diamond (C), tin-vacancy complex (Sn_C–Vac_C), charge +1, spin 1/2, about C2h symmetry, nucleus: C with 3 C at 1.51 to 1.52 Å and 1 Sn at 2.10 Å, 2.85 Å from the atom with the most spin, mean of 4 alike by r2SCAN on HSE06 geometries -> net unpaired spin inside the atomic Voronoi polyhedron 0.068 electrons
zinc-blende GaAs (F-43m), As on Ga's site next to a vacancy of Ga, charge 0, spin 1/2, about C1 symmetry, nucleus: As with 4 Ga at 2.45 to 2.47 Å, 4.05 Å from the atom with the most spin by HSE (remark: probably depends on the cell's size) -> net unpaired spin inside the atomic Voronoi polyhedron 0.041 electrons, site-projected net spin of s character (PAW sphere) 0.001 electrons, p-orbital spin population in the atom's PAW sphere 0.023 electrons
c-Si, gallium–tellurium defect pair (Ga_Si–Te_Si), charge 0, spin 1/2, about C3v symmetry, nucleus: Te with 3 Si at 2.61 to 2.62 Å and 1 Ga at 2.72 Å, part of the defect, 2.61 Å from the atom with the most spin by PBEsol on HSE06 geometries (remark: the cell is far too small for this state; sensitive to the k-mesh) -> net unpaired spin inside the atomic Voronoi polyhedron 0.025 electrons
4H-SiC (P63mc, hexagonal), aluminum–silicon defect pair (Al_Si–Si_C), 4H polytype, charge 0, spin 1/2, on the quasi-cubic site of C and the quasi-cubic site of Si, about C3v symmetry, nucleus: Si with 4 C at 1.87 to 1.92 Å, 4.73 Å from the atom with the most spin, mean of 3 alike by DD-PBE0 on HSE06 geometries -> net unpaired spin inside the atomic Voronoi polyhedron 0.014 electrons
monoclinic HfO2, magnesium–yttrium defect pair (Mg_Hf–Y_Hf), charge 0, spin 1/2, about C1 symmetry, nucleus: Hf with 7 O at 2.05 to 2.29 Å, 2.29 Å from the atom with the most spin by r2SCAN on HSE06 geometries -> net unpaired spin inside the atomic Voronoi polyhedron -0.005 electrons
diamond-cubic Ge (Fd-3m, cubic), tin–hydrogen defect pair (Sn_Ge–H_i), at the measured lattice, charge 0, spin 1/2, about C3v symmetry, nucleus: Ge with 1 H at 1.64 Å, 3 Ge at 2.45 Å and 1 Sn at 2.84 Å, 2.84 Å from the atom with the most spin by r2SCAN on HSE06 geometries (remark: this charge is never the stable one; sensitive to the k-mesh) -> net unpaired spin inside the atomic Voronoi polyhedron 0.017 electrons
ordered Hf0.5Zr0.5O2 (Pc, monoclinic), nitrogen–scandium defect pair (N_O–Sc_Hf), polar orthorhombic phase, Hf and Zr in alternate (001) planes, charge +1, spin 1/2, on the O site with 2 Hf and 1 Zr at a mean 2.11 Å, about C1 symmetry, nucleus: Sc with 6 O at 2.00 to 2.27 Å and 1 N at 2.08 Å, part of the defect, 2.08 Å from the atom with the most spin by r2SCAN on HSE06 geometries -> net unpaired spin inside the atomic Voronoi polyhedron -0.001 electrons
sapphire (Al2O3), carbon–silicon defect pair (C_O–Si_Al), charge +2, spin 1/2, about C1 symmetry, nucleus: O with 1 Si at 1.78 Å and 3 Al at 1.86 to 2.13 Å, 2.63 Å from the atom with the most spin by r2SCAN on HSE06 geometries -> net unpaired spin inside the atomic Voronoi polyhedron 0.027 electrons
hexagonal La2O3 (P-3m1, trigonal), aluminum–vacancy defect pair (Al_La–Vac_O), charge -1, spin 1/2, on the O site with 4 La at a mean 2.39 Å, about Cs symmetry, nucleus: La with 6 O at 2.35 to 2.86 Å, 3.83 Å from the atom with the most spin by r2SCAN on HSE06 geometries -> net unpaired spin inside the atomic Voronoi polyhedron 0.137 electrons
zinc-blende SiGe (F-43m), W on Si's site, an ordered alloy, charge 0, spin 1, about Td symmetry, nucleus: Ge with 3 Si at 2.40 Å and 1 W at 2.49 Å, 2.49 Å from the atom with the most spin, mean of 4 alike by PBEsol on HSE06 geometries -> net unpaired spin inside the atomic Voronoi polyhedron 0.027 electrons
wurtzite AlN, titanium–hydrogen defect pair (Ti_Al–H_i), charge -2, spin 1, about Cs symmetry, nucleus: Ti with 1 H at 1.76 Å and 4 N at 2.11 to 2.19 Å, part of the defect and with the most spin by DD-PBE0 on HSE06 geometries -> net unpaired spin inside the atomic Voronoi polyhedron 1.505 electrons
wurtzite GaN (P63mc), In on Ga's site next to Mn on Ga's site, charge 0, spin 2, about Cs symmetry, nucleus: Mn with 4 N at 1.92 to 2.03 Å, part of the defect and with the most spin by HSE -> net unpaired spin inside the atomic Voronoi polyhedron 3.798 electrons, site-projected net spin of s character (PAW sphere) 0.025 electrons, p-orbital spin population in the atom's PAW sphere 0.055 electrons, N_d↑ − N_d↓ in the atom's PAW sphere 3.629 electrons